Computed values

| crystal | system | method | remark | deformation energy of the surface [eV] | interaction energy of the deformed adsorbate and surface [eV] | nonlocal dispersion term of the adsorption energy [eV] | zero-point energy change on adsorption [eV] | highest harmonic wavenumber of the adsorbate [cm-1] |
|---|---|---|---|---|---|---|---|---|
| atomic H adsorbed on dried amorphous SiO2, with strained, exposed Si and 1.4 free OH per nm² | adsorbate surface density 0.69 × 10¹⁸ m⁻² | r2SCAN+rVV10 | one small patch, and a learned potential made the glass; the surface is metastable, as it has a lower form; a bond of the surface opens | 4.04 | -5.57 | -0.03 | 0.31 | 3650 |